First-principles data

Formula & Symmetry & System & Method & Remark & Result \\
\hline
second intermediate in the aqueous cleavage of the Ge-Ge bond of Ge(GeH3)(OH)2-GeH3 (a cluster model of germanium) by F⁻ & - & 1 further explicit water, etchant at 1 mol/L, associative path; at this point: with the bond broken and a new group on the center & ωB97M-V/SMD//B3LYP-D4 & - & intrinsic atomic orbital charge on the central Ge 1.40 e; intrinsic atomic orbital charge on the leaving Ge -0.39 e; Ge-F Wiberg bond order (new bond) 0.60 \\
single Ni atom adsorbed on a two-monolayer pseudomorphic Ni film on Ru(0001) & - & - & r2SCAN+rVV10 & this method missed its lab check on metal adatoms; it's partly embedded in the top layer; the added element's arrangement is assumed & adsorption energy from the free atom (negative if bound) -4.119 eV \\
MoSi₂ & I4/mmm & vacancy-assisted Mg migration, on Si's site, paired with a vacancy of Si, rich limits set by the pure elements or spontaneous vacancies, ignoring other compounds & RPBE on r2SCAN geometries & the same calculation in r2SCAN missed its lab check; may not be converged with the cell's size; diffusion in real samples may be far faster & activation energy of diffusion with equilibrium vacancies (Mo-rich) 2.31 eV; activation energy of diffusion with equilibrium vacancies (Si-rich) 3.00 eV \\
reaction Hf(cyclo[C(CH2)CHCHCHCH])(CH3O)(MeCp)(CH3)* → Hf(CH3O)(MeCp)(CH3)* + cyclo[C(CH2)CHCHCHCH]* on Si-terminated HfSi(210) (axes b < c < a) & - & - & harmonic transition-state theory on optB88-vdW//rev-vdW-DF2 & the same calculation in rev-vdW-DF2 missed its lab check on barriers & log10 of the backward rate constant in s⁻¹ (300 °C, per site at unit coverages) -0.3 \\
bixbyite In₂O₃ & - & Te_O, charge +1, spin 1/2, about C1 symmetry, nucleus: In with 6 O at 2.16 to 2.21 Å, 5.2 Å from the atom with the most spin & PBEsol on HSE06 geometries & this charge is never the stable one & quadrupole coupling eQVzz/h of ¹¹⁵In 144 MHz; net spin on the atom (in its Voronoi cell) 0.005 electrons \\
perovskite-phase BaZrO₃ with 1 scandium and 1 niobium co-substituted for zirconium in every 8 formula units & - & lowest arrangement found, stress-free, space group C2/m, pseudocubic axes a ≤ b ≤ c, single domain at 0 K and fixed strain & LDA & the same calculation in r2SCAN+rVV10 missed its lab check & mean static permittivity 57.8; static permittivity along a 52.7; static permittivity along b 60.3; static permittivity along c 60.3 \\
HfZrO4 & Pc & Y on Hf's site, polar orthorhombic phase, Hf and Zr in alternate (001) planes, charge +1, spin 1, about C1 symmetry, nucleus: O with 2 Hf at 2.14 to 2.20 Å, 1 Zr at 2.32 Å and 1 O at 2.36 Å, with the most spin & HSE06 & a lower, rearranged state exists; the defect's images may have set the spin's place & net p spin on the atom (in its PAW sphere) 0.540 electrons \\
N-doped diamond (Fd-3m) with [N] = 5.5×10²¹ cm⁻³ (3.12 at.% on C sites) & - & periodic array of neutral dopants, at the undoped r2SCAN lattice, site symmetry 3m, no spin-orbit coupling & TASK on r2SCAN geometries & not checked against measurements & calculated mean energy of the minority-spin impurity band in the gap (above the valence band edge) 4.17 eV; calculated bottom of the minority-spin impurity band in the gap (above the valence band edge) 3.53 eV; calculated top of the minority-spin impurity band in the gap (above the valence band edge) 4.58 eV; filling of the minority-spin impurity band in the gap 0.0 %; share on N of the minority-spin impurity band in the gap 19 %; share on N's neighbors of the minority-spin impurity band in the gap 41 % \\
hydroxylated monoclinic HfO2(-111), with 2.3 terminal OH and 2.3 bridging OH per nm² & - & surface O atom (bonded to H and Hf, and to Ga of the adsorbate; 0.1 Å above the adsorbate-free surface's top heavy atom) beside the adsorbed product of the step O-H* + GaEt3 → O-GaEt2* + C2H6, coverage 0.76 per nm² & r2SCAN+rVV10 & the product may have lower forms & bond length O-H 0.97 Å; bond length O-Hf 2.13 Å; bond length O-Ga (to the adsorbate) 1.97 Å \\
a-In-Ga-O (cation ratio In:Ga = 1:2) & - & Ga atom (bonded to 5 O at 1.89 to 2.05 Å), defect-free, quenched sample 5 & HSE06 on r2SCAN geometries & such values missed their lab check; a learned potential made the glass; the sign means little, as η is near 1 & quadrupole coupling C_Q of ⁷¹Ga -19.5 MHz \\
clean (0001) surface of Co & - & reaction NMe2* → NMe* + CH3* (ligand's decomposition on a metal; following HNMe2 → NMe2* + H), 0.84 nm² cell & RPBE//r2SCAN+rVV10 & not checked against measurements & activation barrier 1.35 eV; reverse barrier 1.62 eV \\
amorphous In-Ga-Zn-O (In:Ga:Zn = 1:2:1) & - & Ga atom (neighbours O at 1.81, 1.86, 1.88 and 1.98 Å; nearest metal Ga at 2.78 Å; 2.11 Å from the defect) at an O vacancy (charge +2; the missing O was bonded to 1 In and 2 Ga; nearest metals Ga at 2.1 Å, Ga at 2.3 Å, In at 3.2 Å, In at 3.4 Å and Ga at 3.5 Å) & r²SCAN & such values missed their lab check; a learned potential made the glass; the structure isn't a minimum in HSE06; includes a lasting rearrangement of the glass & quadrupole coupling C_Q of ⁷¹Ga 32.9 MHz; field-gradient asymmetry η 0.26 \\
Al₇BN₈ & Cm & Mn_Al, an ordered alloy, on the 4b site with 4 N neighbours at a mean 1.90 Å & HSE06 & - & distance from the Mn atom to its nearest neighbour, N (charge -1) 2.02 Å; displacement of the Mn atom from the lattice site (charge -1) 0.06 Å; distance from the Mn atom to its nearest neighbour, N (charge -2) 2.06 Å; displacement of the Mn atom from the lattice site (charge -2) 0.25 Å \\
clean (110) surface of molybdenum & - & band of the symmetric Mo-C stretch of C bonded to three Mo and O (one mode per cell) at the reacting site after the step Ru(dmbd)(CO)3 → Ru(dmbd)(CO)2* + CO* (dmbd = 2,3-dimethylbutadiene), 1.1 nm² cell & rev-vdW-DF2 & the product may have lower forms & mean length of the stretching bonds 2.108 Å \\
amorphous In-Ga-Zn-O (In:Ga:Zn = 1:3:2) & - & O atom (neighbours Ga at 1.93 Å (which has 4 O), Zn at 2.01 Å (4 O), In at 2.18 Å (6 O), In at 2.20 Å (6 O)), defect-free, quenched sample 8, 1 eV broadening, energy scale calibrated to ZnO's measured peak & r2SCAN with a full core hole & not checked against measurements; a learned potential made the glass & peak cross-section of the O K-edge absorption (1st of 3 peaks) 1.01 Mb; peak cross-section of the O K-edge absorption (2nd of 3 peaks) 0.96 Mb; peak cross-section of the O K-edge absorption (3rd of 3 peaks) 1.14 Mb \\
GaN & - & (Hᵢ–O_N) defect complex, net spin 0 μB at charge +2 and 1 μB at charge +1, in a metastable form at charge +2 & DD-r2SCAN & one charge is never the lowest (negative U); the pair isn't bound at some charges; such values missed their lab check & relaxation energy (charge +2, from the geometry of charge +1) 1.18 eV; Huang Rhys factor (charge +2, from the geometry of charge +1) 43; effective phonon energy (charge +2, along the +2/+1 configuration coordinate) 25 meV; effective phonon energy (charge +1, along the +2/+1 configuration coordinate) 26 meV; emission width at 0 K (hole capture at charge +1) 0.44 eV \\
a-Si:H with C_H = 10 at.% (simulation cell: H₁₂Si₁₀₈) & - & one Kr atom, at one cell's bottleneck, in a ring of 16 Si atoms, centred 1.36 Å from the nearest atom of the undisturbed glass, closest contact Kr to H 2.31 Å, at the transition state & r2SCAN+rVV10 & a learned potential made the glass & Bader charge of Kr -0.02 e; largest displacement of an atom of the glass 1.04 Å; strain energy of the glass 1.42 eV \\
Pb-segregated Mo(001)/TiN(001) coincidence interface & - & substituting for Mo 1.2 Å from the interface plane, one solute atom per 0.79 nm², matched at 8:9 surface cells, rotated by 45°, TiN strained by -0.7% and -0.7% & r²SCAN & not checked against measurements; an idealized interface, with no sites tried inside the TiN & segregation energy from a substitutional site in bulk Mo (negative if bound) -1.18 eV \\
interstitial O near the interface of SiO2 on the polar faces of 4H-SiC & - & 0.3 Å into the 4H-SiC from interface 1, the Si face, (0001), of 4H-SiC against SiO2, bonded to 1 C + 1 Si at charge 0, bonded to 4 Si at charge -2 & HISS & one site in one model; a metastable level in HSE06; its depth differs with its charge; the same calculation in HSE06 missed its lab check & transition level above valence band of 4H-SiC (-1/-2) 1.30 eV \\
clean (0001) face of Al₂O₃ in the alpha phase & - & N atom (bonded to 2 C and Ta; one of 3 alike) of intact adsorbed Ta(NMe2)5, coverage 0.73 per nm² & r2SCAN ΔSCF on r2SCAN+rVV10 geometries & not checked against measurements; partly dissociated, with a bond stretched by over 18%; at best metastable, as a reacted form is lower & core-level N 1s binding-energy shift (relative to N bonded to 2 C and Ta in gaseous Ta(NMe2)5, a mean over 5 such atoms) 0.81 eV; initial-state part of the N 1s shift (relative to N bonded to 2 C and Ta in gaseous Ta(NMe2)5, a mean over 5 such atoms) 1.64 eV; final-state (screening) part of the N 1s shift (relative to N bonded to 2 C and Ta in gaseous Ta(NMe2)5, a mean over 5 such atoms) -0.83 eV \\
substitutional F at the O site in low-density amorphous InGaZnO₄ (ρ = 5.24 g/cm³) & - & at an O site originally bonded to Ga at 1.86 Å, Ga at 1.90 Å, Zn at 2.03 Å, Zn at 2.27 Å, Fermi level at the conduction band minimum, against ½F2 and ½O2 & r²SCAN & a learned potential made the glass; not checked against measurements; one site in one model; includes a lasting rearrangement of the glass & formation energy (charge +1) -0.43 eV \\
product complex of the gas-phase protolysis Rh(EtCp)(chd) + N2H4 → Rh(NH2NH)(chd) + EtCpH & - & singlet; EtCpH: 1-ethylcyclopentadiene, chd: 1,3-cyclohexadiene & ωB97X-D3(BJ) & - & Rh-C distance (bond that the reaction breaks) 2.23 Å; Rh-C Mayer bond order (bond that the reaction breaks) 1.00; H-N distance (bond that the reaction breaks) 2.39 Å; H-N Mayer bond order (bond that the reaction breaks) 0.00; Rh-N distance (bond that the reaction forms) 2.04 Å; Rh-N Mayer bond order (bond that the reaction forms) 1.10 \\
sinoite (Si₂N₂O) & - & (V_N–C_N) defect complex, in its lowest form at each charge & r²SCAN & the pair may not be bound; not checked against measurements & lowest principal value of the elastic dipole (positive if it expands the crystal) (charge -2, Fermi level at the valence band top) -8.4 eV; middle principal value of the elastic dipole (positive if it expands the crystal) (charge -2, Fermi level at the valence band top) 8.8 eV; highest principal value of the elastic dipole (positive if it expands the crystal) (charge -2, Fermi level at the valence band top) 26.3 eV \\
GeTe & R3m & polar rhombohedral structure, in biaxial tension in (0001), equal strains in the plane, free along its normal & PBEsol & past the first instability in r2SCAN & mean in-plane true stress (at 4% biaxial strain) 3.53 GPa; mean in-plane true stress (at 6% biaxial strain) 4.91 GPa; mean in-plane true stress (at 7% biaxial strain) 5.39 GPa; mean in-plane true stress (at 7.5% biaxial strain) 5.41 GPa; mean in-plane true stress (at 8% biaxial strain) 5.54 GPa; mean in-plane true stress (at 10% biaxial strain) 5.98 GPa \\